Relaxed structures from a DFT study of Ni on W's site at the 1/2⟨111⟩ edge dislocation in W (Im-3m)

They can include metastable forms and reference structures, such as a clean host or a free molecule. Learned potentials proposed many of the starting structures, and made any amorphous part.

The defect in the dipole's cell (NiW608), relaxed in PBEsol with the first 429 atoms held:
609
Lattice="39.8148 0 0 0.4843 31.2347 -2.5757 0 0 7.7272" pbc="T T T"
W 0.711 15.689 -1.291
W 3.355 15.82 -1.294
W 16.659 15.759 -1.286
W 6.01 15.929 -1.294
W 14.012 15.882 -1.284
W 8.679 15.984 -1.291
W 11.351 15.967 -1.287
W 0.592 20.234 -1.29
W 3.272 20.339 -1.292
W 16.762 20.297 -1.286
W 5.967 20.417 -1.292
W 11.377 20.444 -1.288
W 14.076 20.389 -1.286
W 8.672 20.455 -1.29
W 0.388 24.712 -1.285
W 3.152 24.807 -1.289
W 16.925 24.777 -1.291
W 5.909 24.88 -1.291
W 8.663 24.918 -1.29
W 11.415 24.911 -1.289
W 14.168 24.861 -1.289
W 19.92 29.047 -1.291
W 37.164 28.962 -1.287
W 40.011 29.091 -1.287
W 3.028 29.21 -1.289
W 17.08 29.177 -1.29
W 5.849 29.31 -1.29
W 14.257 29.289 -1.29
W 8.653 29.368 -1.291
W 11.45 29.361 -1.29
W 5.374 9.097 -0.057
W 7.901 9.272 -0.063
W 0.574 0.068 -0.001
W 17.627 0.074 -0.002
W 3.426 0.197 -0.001
W 14.772 0.211 -0.003
W 6.273 0.311 -0.003
W 11.928 0.324 0
W 9.102 0.365 -0.002
W 26.237 4.12 -0.001
W 29.012 4.095 0
W 31.789 4.123 0.001
W 23.455 4.192 0
W 34.573 4.195 0
W 20.657 4.295 0.002
W 37.372 4.295 -0.003
W 0.37 4.408 -0.006
W 17.84 4.415 0.005
W 3.21 4.536 -0.01
W 14.991 4.553 0.006
W 6.105 4.687 -0.01
W 12.079 4.715 -0.001
W 9.093 4.819 0
W 23.569 8.638 -0.002
W 26.292 8.576 -0.002
W 29.019 8.553 -0.001
W 31.748 8.574 0.001
W 34.474 8.634 0.002
W 20.855 8.729 0.001
W 37.193 8.722 -0.002
W 18.154 8.838 0.008
W 39.901 8.827 -0.008
W 2.76 8.949 -0.023
W 15.489 8.968 0.026
W 10.375 9.293 0.041
W 37.052 13.234 0.002
W 21.007 13.252 -0.003
W 18.364 13.384 -0.001
W 39.701 13.363 0
W 2.523 13.502 -0.004
W 15.731 13.528 0.002
W 5.157 13.643 -0.005
W 7.801 13.742 -0.004
W 13.098 13.666 0.002
W 10.452 13.753 0
W 39.592 17.923 -0.003
W 2.43 18.047 -0.005
W 5.097 18.148 -0.005
W 15.82 18.071 0.002
W 7.779 18.21 -0.003
W 10.468 18.217 0
W 13.151 18.166 0.002
W 39.41 22.452 0.003
W 2.308 22.552 -0.002
W 5.031 22.632 -0.004
W 15.933 22.578 -0.001
W 7.758 22.681 -0.003
W 10.486 22.687 -0.001
W 13.212 22.651 0
W 39.164 26.873 0.003
W 2.158 26.983 0
W 16.072 27.02 -0.002
W 4.952 27.076 -0.002
W 7.733 27.134 -0.003
W 10.508 27.145 -0.002
W 13.285 27.104 -0.001
W 21.919 31.124 0
W 36.119 31.087 -0.002
W 38.972 31.217 -0.001
W 12.895 9.13 0.063
W 7.845 6.914 1.249
W 25.276 1.925 1.288
W 28.078 1.872 1.288
W 30.875 1.887 1.288
W 22.458 2.027 1.288
W 33.685 1.962 1.288
W 36.509 2.071 1.286
W 19.623 2.152 1.289
W 39.346 2.193 1.285
W 2.385 2.325 1.284
W 16.77 2.29 1.288
W 13.895 2.44 1.286
W 5.261 2.468 1.286
W 8.141 2.579 1.282
W 11.014 2.568 1.288
W 28.098 6.325 1.287
W 30.85 6.332 1.288
W 22.591 6.436 1.289
W 25.346 6.362 1.287
W 33.605 6.383 1.288
W 19.829 6.534 1.292
W 36.365 6.465 1.286
W 17.058 6.646 1.3
W 39.13 6.564 1.281
W 2.091 6.674 1.271
W 4.908 6.789 1.259
W 14.248 6.765 1.31
W 11.331 6.902 1.325
W 25.418 10.831 1.284
W 28.12 10.79 1.286
W 30.826 10.796 1.288
W 33.528 10.847 1.29
W 22.728 10.913 1.284
W 36.219 10.936 1.29
W 20.054 11.022 1.287
W 38.894 11.047 1.287
W 17.401 11.149 1.293
W 1.731 11.175 1.279
W 4.355 11.326 1.27
W 14.775 11.3 1.302
W 6.958 11.479 1.267
W 9.565 11.543 1.288
W 12.173 11.461 1.306
W 38.766 15.598 1.287
W 1.592 15.734 1.284
W 17.539 15.714 1.289
W 14.896 15.844 1.292
W 4.239 15.86 1.281
W 12.24 15.945 1.29
W 6.899 15.955 1.283
W 9.57 15.986 1.287
W 1.483 20.271 1.284
W 4.169 20.369 1.283
W 6.868 20.435 1.285
W 12.278 20.431 1.289
W 14.973 20.361 1.29
W 9.574 20.457 1.287
W 1.309 24.746 1.289
W 4.072 24.835 1.286
W 15.086 24.836 1.286
W 6.828 24.898 1.285
W 9.58 24.921 1.286
W 12.332 24.899 1.287
W 38.115 29.006 1.289
W 1.141 29.131 1.288
W 18.025 29.135 1.285
W 3.97 29.246 1.286
W 6.786 29.336 1.285
W 12.383 29.343 1.285
W 15.196 29.255 1.286
W 9.586 29.374 1.285
W 3.644 8.994 2.544
W 6.228 9.16 2.504
W 8.746 9.3 2.54
W 18.579 0.028 2.575
W 1.525 0.112 2.575
W 4.377 0.238 2.574
W 15.724 0.166 2.573
W 7.218 0.338 2.571
W 12.874 0.291 2.574
W 10.042 0.362 2.574
W 27.163 4.106 2.575
W 29.937 4.099 2.576
W 32.716 4.143 2.576
W 24.384 4.164 2.575
W 35.505 4.226 2.575
W 21.591 4.258 2.577
W 38.308 4.331 2.572
W 1.313 4.449 2.568
W 18.781 4.373 2.579
W 15.946 4.505 2.583
W 4.167 4.583 2.566
W 7.089 4.737 2.574
W 13.058 4.661 2.581
W 10.076 4.81 2.566
W 24.476 8.614 2.573
W 27.2 8.563 2.574
W 29.928 8.555 2.576
W 32.656 8.59 2.577
W 21.758 8.696 2.575
W 35.381 8.661 2.577
W 19.052 8.8 2.581
W 38.098 8.755 2.572
W 0.982 8.865 2.564
W 16.375 8.921 2.593
W 13.754 9.07 2.625
W 11.222 9.255 2.642
W 35.28 13.158 2.579
W 19.244 13.339 2.574
W 37.936 13.276 2.577
W 0.766 13.408 2.574
W 16.608 13.479 2.577
W 3.401 13.55 2.571
W 13.976 13.623 2.578
W 6.037 13.683 2.571
W 11.336 13.732 2.577
W 8.685 13.758 2.573
W 0.66 17.966 2.572
W 16.705 18.033 2.577
W 3.317 18.084 2.57
W 14.043 18.138 2.578
W 5.99 18.174 2.571
W 8.675 18.219 2.573
W 11.364 18.205 2.576
W 0.498 22.487 2.577
W 16.838 22.548 2.574
W 3.215 22.581 2.572
W 14.12 22.63 2.576
W 5.939 22.653 2.572
W 8.667 22.688 2.573
W 11.395 22.68 2.575
W 40.102 26.911 2.577
W 3.09 27.016 2.574
W 17.005 26.986 2.572
W 5.88 27.1 2.573
W 8.658 27.144 2.573
W 11.433 27.137 2.574
W 14.212 27.08 2.574
W 34.218 31.004 2.575
W 37.07 31.13 2.574
W 20.015 31.216 2.575
W 3.022 6.712 3.841
W 5.87 6.835 3.829
W 5.223 11.382 3.842
W 7.826 11.514 3.846
W 26.212 1.9 3.864
W 29.01 1.869 3.864
W 31.81 1.906 3.864
W 23.399 1.989 3.863
W 34.625 1.996 3.863
W 20.57 2.109 3.864
W 37.454 2.111 3.861
W 0.48 2.236 3.86
W 17.724 2.243 3.864
W 3.342 2.372 3.86
W 14.856 2.39 3.862
W 6.223 2.512 3.862
W 11.973 2.532 3.86
W 9.099 2.584 3.859
W 26.263 6.345 3.862
W 29.015 6.322 3.863
W 31.768 6.345 3.864
W 23.51 6.408 3.863
W 34.524 6.407 3.863
W 20.75 6.499 3.866
W 37.286 6.497 3.86
W 0.238 6.599 3.854
W 17.984 6.607 3.872
W 15.193 6.724 3.884
W 8.96 6.919 3.85
W 12.319 6.864 3.899
W 26.318 10.813 3.861
W 29.022 10.786 3.862
W 31.728 10.808 3.864
W 23.624 10.882 3.859
W 34.427 10.874 3.866
W 20.943 10.983 3.861
W 37.113 10.971 3.865
W 18.283 11.105 3.866
W 39.78 11.088 3.86
W 2.609 11.222 3.852
W 15.648 11.246 3.874
W 13.041 11.413 3.883
W 10.437 11.53 3.874
W 39.646 15.643 3.862
W 18.419 15.668 3.863
W 2.473 15.778 3.858
W 15.778 15.802 3.867
W 5.124 15.897 3.857
W 13.127 15.916 3.867
W 7.788 15.974 3.86
W 10.46 15.981 3.864
W 39.518 20.195 3.863
W 2.377 20.306 3.859
W 15.868 20.331 3.865
W 5.068 20.395 3.859
W 7.77 20.447 3.861
W 13.178 20.412 3.865
W 10.476 20.453 3.863
W 39.28 24.678 3.868
W 2.231 24.778 3.863
W 16.005 24.808 3.861
W 4.99 24.859 3.861
W 7.746 24.911 3.861
W 10.498 24.919 3.862
W 13.25 24.882 3.862
W 39.063 29.049 3.864
W 18.971 29.092 3.86
W 2.086 29.171 3.863
W 16.137 29.217 3.861
W 4.91 29.28 3.861
W 13.319 29.319 3.861
W 7.72 29.356 3.861
W 10.518 29.371 3.861
W 16.676 0.12 5.149
W 5.325 0.277 5.149
W 13.822 0.253 5.149
W 8.161 0.356 5.148
W 36.438 4.259 5.149
W 39.246 4.369 5.146
W 2.259 4.491 5.142
W 5.133 4.634 5.141
W 11.078 4.768 5.137
W 25.384 8.593 5.149
W 39.001 8.79 5.146
W 1.873 8.905 5.135
W 4.513 9.043 5.108
W 7.064 9.223 5.073
W 20.125 13.295 5.148
W 1.645 13.455 5.149
W 4.278 13.598 5.146
W 6.918 13.717 5.147
W 38.711 17.879 5.149
W 1.544 18.008 5.147
W 4.206 18.118 5.146
W 6.884 18.195 5.147
W 4.122 22.608 5.147
W 6.848 22.669 5.148
W 17.939 26.949 5.147
W 6.806 27.119 5.148
W 9.583 27.148 5.149
W 15.141 27.052 5.149
W 39.438 0.025 5.15
W 2.475 0.155 5.151
W 10.984 0.347 5.151
W 25.311 4.14 5.151
W 28.088 4.098 5.151
W 30.863 4.108 5.152
W 22.524 4.224 5.152
W 33.644 4.167 5.151
W 19.72 4.334 5.154
W 16.896 4.459 5.158
W 14.028 4.606 5.156
W 8.095 4.783 5.159
W 28.11 8.556 5.15
W 30.838 8.562 5.152
W 33.565 8.611 5.153
W 22.663 8.666 5.15
W 36.287 8.69 5.151
W 19.952 8.763 5.154
W 17.263 8.878 5.163
W 14.616 9.017 5.187
W 12.057 9.2 5.225
W 9.556 9.3 5.156
W 36.167 13.195 5.154
W 38.819 13.319 5.152
W 17.486 13.431 5.151
W 14.854 13.577 5.154
W 12.218 13.703 5.154
W 9.568 13.762 5.15
W 17.589 17.992 5.153
W 14.932 18.106 5.154
W 9.572 18.221 5.15
W 12.259 18.189 5.153
W 1.403 22.52 5.151
W 15.027 22.606 5.151
W 9.577 22.69 5.15
W 12.304 22.668 5.151
W 38.225 26.834 5.155
W 1.223 26.947 5.152
W 4.022 27.047 5.15
W 12.358 27.123 5.15
W 35.168 31.045 5.15
W 20.968 31.17 5.151
W 38.021 31.173 5.15
W 27.145 1.883 6.44
W 29.943 1.875 6.44
W 32.746 1.932 6.439
W 24.338 1.955 6.439
W 35.567 2.032 6.438
W 21.515 2.067 6.44
W 18.675 2.197 6.44
W 38.399 2.151 6.436
W 1.431 2.28 6.436
W 15.814 2.339 6.439
W 4.301 2.42 6.437
W 12.933 2.49 6.436
W 7.182 2.55 6.436
W 10.057 2.582 6.439
W 27.181 6.332 6.438
W 29.933 6.325 6.439
W 24.428 6.383 6.439
W 32.686 6.362 6.44
W 35.444 6.435 6.438
W 21.671 6.467 6.441
W 38.208 6.53 6.435
W 1.163 6.636 6.426
W 18.907 6.569 6.446
W 3.961 6.749 6.413
W 6.849 6.882 6.393
W 27.219 10.799 6.437
W 29.924 10.788 6.439
W 32.629 10.825 6.441
W 21.835 10.947 6.436
W 24.52 10.855 6.435
W 35.324 10.903 6.442
W 38.005 11.008 6.439
W 0.849 11.131 6.433
W 19.167 11.063 6.44
W 16.523 11.196 6.447
W 3.483 11.273 6.424
W 6.089 11.435 6.417
W 8.694 11.537 6.429
W 37.886 15.553 6.44
W 16.128 6.685 6.456
W 13.293 6.811 6.466
W 10.273 6.922 6.451
W 13.906 11.357 6.457
W 11.304 11.501 6.455
W 27.276 19.742 -1.297
W 29.863 19.731 -1.288
W 32.47 19.842 -1.268
W 24.683 19.88 -1.317
W 22.072 20.047 -1.301
W 35.089 19.986 -1.274
W 37.736 20.115 -1.284
W 19.428 20.183 -1.292
W 28.607 24.22 -1.319
W 25.337 24.402 -1.331
W 34.639 24.495 -1.263
W 22.484 24.556 -1.309
W 37.431 24.604 -1.277
W 19.694 24.675 -1.298
W 28.55 28.644 -1.286
W 25.685 28.727 -1.291
W 31.422 28.701 -1.285
W 34.303 28.831 -1.286
W 22.797 28.894 -1.289
W 31.777 24.385 -1.238
W 26.518 22.016 -0.127
W 29.025 13.025 0
W 23.664 13.137 -0.005
W 26.338 13.054 -0.004
W 31.712 13.052 0.002
W 34.388 13.13 0.003
W 26.371 17.529 -0.004
W 29.023 17.489 -0.001
W 31.666 17.547 0.002
W 23.738 17.664 -0.007
W 34.305 17.662 0.005
W 21.108 17.811 -0.004
W 36.943 17.794 0.001
W 18.471 17.949 0.001
W 28.974 21.944 0.015
W 23.975 22.218 -0.046
W 34.046 22.214 0.035
W 36.707 22.339 0.014
W 21.334 22.365 -0.018
W 18.647 22.482 -0.005
W 27.57 26.415 -0.005
W 30.531 26.463 -0.003
W 24.603 26.612 -0.006
W 33.481 26.623 0.012
W 21.716 26.78 -0.009
W 36.342 26.752 0.009
W 18.881 26.91 -0.005
W 27.613 30.885 -0.001
W 30.434 30.886 0.002
W 24.781 30.98 -0.002
W 33.272 30.97 0.001
W 31.472 22.048 0.083
W 25.467 15.324 1.283
W 28.135 15.261 1.286
W 30.807 15.277 1.29
W 22.816 15.439 1.283
W 33.469 15.357 1.292
W 36.12 15.471 1.29
W 20.177 15.575 1.285
W 28.144 19.702 1.283
W 25.543 19.82 1.264
W 30.743 19.754 1.311
W 33.345 19.884 1.31
W 22.943 19.992 1.271
W 35.97 20.03 1.298
W 20.312 20.14 1.282
W 38.623 20.156 1.29
W 17.653 20.261 1.288
W 26.332 24.341 1.253
W 29.757 24.297 1.328
W 32.744 24.421 1.323
W 23.428 24.513 1.262
W 35.576 24.531 1.309
W 20.622 24.637 1.275
W 38.357 24.64 1.296
W 17.849 24.746 1.283
W 29.503 28.646 1.292
W 26.644 28.684 1.283
W 32.379 28.739 1.287
W 23.763 28.835 1.288
W 35.26 28.876 1.29
W 20.881 28.997 1.286
W 27.34 21.954 2.504
W 24.835 22.157 2.517
W 27.234 13.039 2.572
W 29.922 13.027 2.576
W 24.554 13.104 2.571
W 32.607 13.074 2.579
W 21.891 13.211 2.571
W 27.254 17.51 2.574
W 29.907 17.489 2.577
W 24.619 17.619 2.573
W 32.547 17.581 2.582
W 35.184 17.706 2.581
W 21.986 17.762 2.571
W 37.825 17.838 2.576
W 19.352 17.905 2.576
W 32.311 22.115 2.645
W 22.223 22.321 2.554
W 34.925 22.256 2.605
W 19.546 22.446 2.568
W 37.602 22.376 2.586
W 28.554 26.399 2.581
W 25.596 26.534 2.575
W 31.536 26.525 2.58
W 22.67 26.73 2.567
W 34.441 26.669 2.588
W 37.286 26.793 2.582
W 19.822 26.87 2.57
W 25.729 30.94 2.573
W 28.555 30.873 2.576
W 31.378 30.907 2.578
W 22.879 31.07 2.575
W 29.788 21.955 2.696
W 23.818 19.94 3.846
W 24.374 24.47 3.831
W 21.551 24.598 3.848
W 26.356 15.295 3.859
W 29.025 15.26 3.864
W 31.696 15.298 3.867
W 23.699 15.397 3.857
W 34.353 15.393 3.867
W 21.056 15.529 3.86
W 37.001 15.514 3.865
W 29.013 19.71 3.869
W 26.426 19.788 3.862
W 31.607 19.795 3.895
W 34.214 19.94 3.882
W 21.195 20.095 3.855
W 36.852 20.073 3.872
W 18.543 20.223 3.862
W 27.402 24.226 3.873
W 30.822 24.339 3.917
W 33.703 24.461 3.894
W 36.507 24.567 3.88
W 18.772 24.711 3.857
W 27.596 28.657 3.86
W 30.461 28.664 3.869
W 24.723 28.782 3.861
W 33.343 28.785 3.864
W 21.837 28.946 3.862
W 36.216 28.92 3.866
W 28.13 13.028 5.15
W 25.446 13.077 5.147
W 22.776 13.172 5.147
W 28.138 17.49 5.15
W 25.494 17.572 5.146
W 22.862 17.712 5.145
Ni 28.139 21.806 5.114
W 25.737 22.126 5.058
W 23.122 22.274 5.118
W 20.449 22.407 5.14
W 17.745 22.516 5.148
W 29.545 26.42 5.147
W 26.577 26.471 5.15
W 23.634 26.674 5.144
W 20.766 26.827 5.144
W 26.673 30.909 5.149
W 30.818 13.037 5.153
W 33.499 13.099 5.154
W 30.788 17.513 5.155
W 33.427 17.619 5.157
W 36.064 17.751 5.155
W 20.231 17.86 5.15
W 33.144 22.173 5.202
W 35.803 22.3 5.172
W 38.501 22.413 5.158
W 32.513 26.576 5.165
W 35.394 26.711 5.162
W 29.493 30.875 5.154
W 32.323 30.935 5.153
W 23.832 31.023 5.15
W 30.552 22.041 5.253
W 27.246 15.276 6.436
W 29.917 15.264 6.441
W 32.583 15.325 6.445
W 24.582 15.357 6.433
W 35.238 15.431 6.443
W 21.936 15.484 6.435
W 19.297 15.621 6.438
